In the lab, CsPbBr3 (Pm-3m) shows a = 5.874 Å (cubic perovskite). In the lab, CsPbBr3 (orthorhombic, Pnma) shows a density of 4.87 g/cm³ (300 K). According to DFT (PBE), cubic perovskite CsPbBr3 has a volumetric mass density of 4.436 g/cm3, a mean nearest-neighbour distance of 3.254 Å, a unit-cell edge length a of 6.010 Å and an average distance from the Pb site to its 6 nearest neighbors of 3.005 Å.
According to r2SCAN meta-GGA, Zr3VC2N2 [R3m] has a volumetric mass density of 6.710 g/cm3, a mean nearest-neighbour distance of 2.231 Å, a unit-cell edge length a of 3.230 Å, a c lattice constant of 30.96 Å and an average distance from the Zr site to its 6 nearest neighbors of 2.299 Å.